## c-boron nitride, C substitutional on N (CN), charge 0, spin 1/2, about C3v symmetry, nucleus: B with 4 N at 1.56 to 1.58 Å, 4.03 Å from the atom with the most spin, mean of 3 alike
DD-PBE0 on HSE06 geometries results
a_iso(¹¹B): 3.69 MHz
dipolar hyperfine coupling T of ¹¹B (A∥ = a_iso + 2T): 1.80 MHz
nuclear quadrupole coupling constant of ¹¹B: 0.28 MHz
atomic spin population (Voronoi partitioning): 0.011 electrons